DFT (LDA) gives ordered CaSe0.5Te0.5 (R-3m, #166) a formation energy of -1.98 eV/atom.
SevenNet-0+D3(BJ) (machine-learned potential) gives SrTeO3 (P21/m) a formation energy of -2.06 eV/atom.